Computed values

r2SCAN ΔSCF on r2SCAN+rVV10 geometries run on bare monoclinic-phase HfO2 (-111) substrate, C atom (in C4H12NSi; bonded to 2 H, N and C; one of 2 alike) of the adsorbed product of the step SiH2(NEt2)2 → SiH2(NEt2)* + NEt2*, coverage 0.76 per nm² (remark: not checked against measurements; the product may have lower forms) finished: core-level C 1s binding-energy shift (relative to C bonded to 2 H, N and C in gaseous SiH2(NEt2)2) = 0.06 eV, initial-state part of the C 1s shift (relative to C bonded to 2 H, N and C in gaseous SiH2(NEt2)2) = 1.16 eV, final-state (screening) part of the C 1s shift (relative to C bonded to 2 H, N and C in gaseous SiH2(NEt2)2) = -1.10 eV
DD-PBE0 on HSE06 geometries run on HfZrO4 (Pc, No. 7), (Mg_Hf + C_O) complex, polar orthorhombic phase, Hf and Zr in alternate (001) planes, charge -1, spin 1/2, on the O site with 2 Hf and 1 Zr at a mean 2.11 Å, about C1 symmetry, nucleus: C with 1 O at 1.40 Å, 1 Hf at 2.21 Å, 2 Zr at 2.31 to 2.54 Å and 1 Mg at 2.33 Å, part of the defect and with the most spin finished: isotropic ¹³C hyperfine coupling a = 45.7 MHz, axial ¹³C hyperfine coupling b (A∥ = a + 2b) = 57.9 MHz, net spin on the atom (in its Voronoi cell) = 0.607 electrons